* initially bare Al(110), then modified (added Cl: 1.1 per nm²), recoil ejection of AlCl from the surface, kick along the outward normal to the group fragment of 1 Al and 1 Cl as a whole, which has 7 Al-Al bonds to the surface and whose Al lies 2.15 Å below the highest atom, 0.90 nm² cell at 0 K: DFT-r2SCAN average Al-Al bond length to the surface before the kick 2.83 Å, d(Al-Cl) within the group, prior to the kick 2.15 Å, net Bader (AIM) charge on the group in the pre-recoil state -0.11 e, q_Bader of the kicked Al (before the kick) 0.72 e, avg. Bader charge (bonded Al neighbors, pre-kick) 0.04 e